Calculated properties

With PBE, we obtain for orthorhombic barium metatitanate ((001)-plane biaxial strain: +0.5%) a lowest zone-center optical phonon frequency (negative if imaginary) of -108.6 1/cm, an ε∞ (isotropic average) of 5.546 and a polarization-averaged long-wavelength refractive index of 2.355. In the lab, unstrained BaTiO3 (P4mm) shows an electronic permittivity of 5.8 (from n squared). In the lab, unstrained BaTiO3 (orthorhombic, Amm2) shows a refractive index of 2.395 (at 589 nm, least principal value).

With r2SCAN+D4, we obtain for wurtzite indium monoarsenide a lowest zone-center optical phonon frequency (negative if imaginary) of 40.50 1/cm.

With PET-OMAD-S (machine-learned potential), we obtain for In2CTe (R-3m) a lowest zone-center optical phonon frequency (negative if imaginary) of 55.39 1/cm.

Calculations on zinc-blende hafnium(IV) carbide (F-43m) (uniaxial strain ∥ [111]: +2.4%, transverse dimensions constant) with rev-vdW-DF2 yield a lowest zone-center optical phonon frequency (negative if imaginary) of 531.4 1/cm.

With PBEsol, we obtain for orthorhombic MgSiN2 (Pna21) (+2.4% uniaxial strain along [010]) a lowest zone-center optical phonon frequency (negative if imaginary) of 212.9 1/cm.

With MACE-MPA-0 (machine-learned potential), we obtain for MnCrAl2 (Fm-3m) a lowest zone-center optical phonon frequency (negative if imaginary) of 145.0 1/cm.

With PBE, we obtain for half-Heusler titanium nickel stannide a lowest zone-center optical phonon frequency (negative if imaginary) of 215.2 1/cm.

With PBEsol, we obtain for SnWO5 (I4mm) a lowest zone-center optical phonon frequency (negative if imaginary) of -156.5 1/cm and an ε∞ (isotropic average) of 3.630.

Calculations on K3Cl2Br (P-6m2) (cell parameters taken from Rb3Cl2Br) with PBE yield a lowest zone-center optical phonon frequency (negative if imaginary) of 31.60 1/cm and an ε∞ (isotropic average) of 2.231.

With PET-OMAD-S+D3(BJ) (machine-learned potential), we obtain for MgZn2S3 (P3m1) ((0001)-plane biaxial strain: +3%) a lowest zone-center optical phonon frequency (negative if imaginary) of 60.37 1/cm.

With LDA, we obtain for ordered Zn0.5Cd0.5O (P4/mmm) ((100)-plane biaxial strain: +2.4%) a lowest zone-center optical phonon frequency (negative if imaginary) of -124.5 1/cm.

With PBE, we obtain for ordered Al0.5Ga0.5F3 (R-3) ((0001)-plane biaxial strain: +2.25%) a lowest zone-center optical phonon frequency (negative if imaginary) of 76.39 1/cm, an ε∞ (isotropic average) of 2.073, a polarization-averaged long-wavelength refractive index of 1.440 and a ne − no of -0.002.

With Stillinger-Weber (force field), we obtain for ordered Cd0.5Zn0.5Se0.5Te0.5 (R3m) (uniaxial strain ∥ [1-100]: +1.5%, transverse dimensions constant) a lowest zone-center optical phonon frequency (negative if imaginary) of 68.51 1/cm.

Calculations on rutile HfO2 (P42/mnm) (+3% biaxial strain in the (001) plane) with LDA yield a lowest zone-center optical phonon frequency (negative if imaginary) of 98.12 1/cm.

With PBE, we obtain for Na4PtO4 (I4/m) a lowest zone-center optical phonon frequency (negative if imaginary) of 137.5 1/cm.

With PET-MAD-S 1.6 (machine-learned potential), we obtain for Ta3Nb3AsP5 (Cm) a lowest zone-center optical phonon frequency (negative if imaginary) of 104.7 1/cm.